Simulation summary

Within HSE, the (Sc_{Hf}–N_{O}) defect complex in monoclinic hafnium oxide (in its lowest form at each charge) (remark: the pair may not be bound; not checked against measurements) is found to have a change in charged-state formation energy at E_F = VBM, q = -2, hydrostatic ΔV/V = -1.5% of 99 meV, a change in charged-state formation energy at E_F = VBM, q = -2, hydrostatic ΔV/V = +1.5% of -62 meV, a strain-induced shift in formation energy under -2% in-plane biaxial strain on (001), q = -2, E_F = E_VBM of 275 meV, a strain-induced shift in formation energy under +2% in-plane biaxial strain on (001), q = -2, E_F = E_VBM of -179 meV, a formation energy change ΔE_form at the VBM for defect charge -2 (uniaxial stress ∥ [100], -1% strain) of 106 meV and a formation energy change ΔE_form at the VBM for defect charge -2 (uniaxial stress ∥ [100], +1% strain) of -100 meV.
Within HSE, the (Zn_{Ga}–Fe_{Ga}) defect complex in β-gallium oxide (in its lowest form at each charge) (remark: the supercell may bias an open shell's anisotropy; not checked against measurements) is found to have a change in charged-state formation energy at E_F = VBM, q = -1, hydrostatic ΔV/V = -1.5% of 82 meV, a change in charged-state formation energy at E_F = VBM, q = -1, hydrostatic ΔV/V = +1.5% of -82 meV, a strain-induced shift in formation energy under -2% in-plane biaxial strain on (001), q = -1, E_F = E_VBM of 141 meV, a strain-induced shift in formation energy under +2% in-plane biaxial strain on (001), q = -1, E_F = E_VBM of -264 meV, a formation energy change ΔE_form at the VBM for defect charge -1 (uniaxial stress ∥ [100], -1% strain) of 21 meV and a formation energy change ΔE_form at the VBM for defect charge -1 (uniaxial stress ∥ [100], +1% strain) of -23 meV.
Within HSE, the (C_{i}–P_{Si}) defect complex in 4H-silicon carbide (in its lowest form at each charge) (remark: the spin is unsure; not checked against measurements) is found to have a change in charged-state formation energy at E_F = VBM, q = +1, hydrostatic ΔV/V = -1.5% of 230 meV, a change in charged-state formation energy at E_F = VBM, q = +1, hydrostatic ΔV/V = +1.5% of -223 meV, a strain-induced shift in formation energy under +2% in-plane biaxial strain on (001), q = +1, E_F = E_VBM of -407 meV, a change in defect formation energy at -1% strain under uniaxial stress along [100] for charge state +1, most favorable orientation, Fermi level at the VBM of 77 meV and a change in defect formation energy at +1% strain under uniaxial stress along [100] for charge state +1, most favorable orientation, Fermi level at the VBM of -107 meV.
Within HSE, the (Se_{Si}–S_{Si}) defect complex in diamond cubic silicon (in its lowest form at each charge) is found to have a ΔE_f (q = 0) at a hydrostatic volume change ΔV/V_0 = -1.5% of 26 meV, a ΔE_f (q = 0) at a hydrostatic volume change ΔV/V_0 = +1.5% of -30 meV, a ΔE_f at -2% biaxial strain in the (001) plane, lowest-energy defect orientation, q = 0 of -78 meV, a ΔE_form (-1% strain, uniaxial stress ∥ [110], q = 0, most stable orientation) of -36 meV and a ΔE_form (+1% strain, uniaxial stress ∥ [110], q = 0, most stable orientation) of -38 meV.
The (Vac_{O}–Ca_{La}) defect complex in rhombohedral lanthanum aluminate (space group No. 167) (in its lowest form at each charge) was studied in HSE (remark: rough, as the host's stress is far from linear; the pair may not be bound; not checked against measurements), where its change in charged-state formation energy at E_F = VBM, q = -1, hydrostatic ΔV/V = -1.5% equals -64 meV, its change in charged-state formation energy at E_F = VBM, q = -1, hydrostatic ΔV/V = +1.5% equals 53 meV, its strain-induced shift in formation energy under +2% in-plane biaxial strain on (001), q = -1, E_F = E_VBM equals 14 meV, its change in defect formation energy at -1% strain under uniaxial stress along [100] for charge state -1, most favorable orientation, Fermi level at the VBM equals -111 meV and its change in defect formation energy at +1% strain under uniaxial stress along [100] for charge state -1, most favorable orientation, Fermi level at the VBM equals -43 meV.
Pt_{C} in cubic diamond (carbon) (in its lowest form at each charge) was studied in HSE (remark: the spin is unsure), where its ΔE_f (q = 0) at a hydrostatic volume change ΔV/V_0 = -1.5% equals 632 meV, its ΔE_f (q = 0) at a hydrostatic volume change ΔV/V_0 = +1.5% equals -615 meV, its ΔE_f at -2% biaxial strain in the (001) plane, lowest-energy defect orientation, q = 0 equals 1260 meV, its ΔE_f at +2% biaxial strain in the (001) plane, lowest-energy defect orientation, q = 0 equals -1723 meV, its ΔE_form (-1% strain, uniaxial stress ∥ [110], q = 0, most stable orientation) equals 259 meV and its ΔE_form (+1% strain, uniaxial stress ∥ [110], q = 0, most stable orientation) equals -608 meV.
The (F_{i}–Sn_{Si}) defect complex in alpha-quartz silica (in its lowest form at each charge) was studied in HSE (remark: not checked against measurements), where its change in charged-state formation energy at E_F = VBM, q = -1, hydrostatic ΔV/V = -1.5% equals 122 meV, its change in charged-state formation energy at E_F = VBM, q = -1, hydrostatic ΔV/V = +1.5% equals -122 meV, its strain-induced shift in formation energy under -2% in-plane biaxial strain on (001), q = -1, E_F = E_VBM equals 398 meV, its change in defect formation energy at -1% strain under uniaxial stress along [100] for charge state -1, most favorable orientation, Fermi level at the VBM equals 75 meV and its change in defect formation energy at +1% strain under uniaxial stress along [100] for charge state -1, most favorable orientation, Fermi level at the VBM equals -154 meV.
The (Si_{Al}–Si_{Al}) defect complex in zinc-blende aluminum arsenide (in its lowest form at each charge) was studied in HSE (remark: the pair may not be bound; not checked against measurements), where its change in charged-state formation energy at E_F = VBM, q = +2, hydrostatic ΔV/V = -1.5% equals -53 meV, its change in charged-state formation energy at E_F = VBM, q = +2, hydrostatic ΔV/V = +1.5% equals 53 meV, its strain-induced change in formation energy of the defect in charge state +2 with the Fermi level at the valence band maximum, most favourable orientation, (001) biaxial strain of -2% equals 68 meV, its strain-induced change in formation energy of the defect in charge state +2 with the Fermi level at the valence band maximum, most favourable orientation, (001) biaxial strain of +2% equals 325 meV, its change in defect formation energy at -1% strain under uniaxial stress along [110] for charge state +2, most favorable orientation, Fermi level at the VBM equals 102 meV and its change in defect formation energy at +1% strain under uniaxial stress along [110] for charge state +2, most favorable orientation, Fermi level at the VBM equals 79 meV.
Within HSE, the (N_{O}–Mg_{Al}) defect complex in alpha-alumina (in its lowest form at each charge) (remark: the supercell may bias an open shell's anisotropy; not checked against measurements) is found to have a change in charged-state formation energy at E_F = VBM, q = -1, hydrostatic ΔV/V = -1.5% of 171 meV, a change in charged-state formation energy at E_F = VBM, q = -1, hydrostatic ΔV/V = +1.5% of -170 meV, a strain-induced shift in formation energy under -2% in-plane biaxial strain on (001), q = -1, E_F = E_VBM of 320 meV, a strain-induced shift in formation energy under +2% in-plane biaxial strain on (001), q = -1, E_F = E_VBM of -553 meV, a change in defect formation energy at -1% strain under uniaxial stress along [100] for charge state -1, most favorable orientation, Fermi level at the VBM of 46 meV and a change in defect formation energy at +1% strain under uniaxial stress along [100] for charge state -1, most favorable orientation, Fermi level at the VBM of -108 meV.
The (S_{O}–Na_{Zn}) defect complex in wurtzite zinc oxide (space group No. 186) (in its lowest form at each charge) was studied in HSE (remark: the pair may not be bound; not checked against measurements), where its change in charged-state formation energy at E_F = VBM, q = -1, hydrostatic ΔV/V = -1.5% equals 212 meV, its change in charged-state formation energy at E_F = VBM, q = -1, hydrostatic ΔV/V = +1.5% equals -212 meV, its strain-induced shift in formation energy under -2% in-plane biaxial strain on (001), q = -1, E_F = E_VBM equals 338 meV, its strain-induced shift in formation energy under +2% in-plane biaxial strain on (001), q = -1, E_F = E_VBM equals -379 meV, its change in defect formation energy at -1% strain under uniaxial stress along [100] for charge state -1, most favorable orientation, Fermi level at the VBM equals 30 meV and its change in defect formation energy at +1% strain under uniaxial stress along [100] for charge state -1, most favorable orientation, Fermi level at the VBM equals -68 meV.
The (Sn_{Ga}–Ca_{Ga}) defect complex in alpha-gallium nitride (in its lowest form at each charge) was studied in HSE (remark: not checked against measurements), where its change in charged-state formation energy at E_F = VBM, q = +1, hydrostatic ΔV/V = -1.5% equals 329 meV, its change in charged-state formation energy at E_F = VBM, q = +1, hydrostatic ΔV/V = +1.5% equals -321 meV, its strain-induced shift in formation energy under -2% in-plane biaxial strain on (001), q = +1, E_F = E_VBM equals 816 meV, its strain-induced shift in formation energy under +2% in-plane biaxial strain on (001), q = +1, E_F = E_VBM equals -686 meV, its change in defect formation energy at -1% strain under uniaxial stress along [100] for charge state +1, most favorable orientation, Fermi level at the VBM equals 169 meV and its change in defect formation energy at +1% strain under uniaxial stress along [100] for charge state +1, most favorable orientation, Fermi level at the VBM equals -110 meV.
Within HSE, the (Hf_{Al}–C_{N}) defect complex in wurtzite aluminum nitride (space group No. 186) (in its lowest form at each charge) (remark: not checked against measurements) is found to have a change in charged-state formation energy at E_F = VBM, q = -1, hydrostatic ΔV/V = -1.5% of 270 meV, a strain-induced shift in formation energy under -2% in-plane biaxial strain on (001), q = -1, E_F = E_VBM of 824 meV, a change in defect formation energy at -1% strain under uniaxial stress along [100] for charge state -1, most favorable orientation, Fermi level at the VBM of 144 meV and a change in defect formation energy at +1% strain under uniaxial stress along [100] for charge state -1, most favorable orientation, Fermi level at the VBM of -158 meV.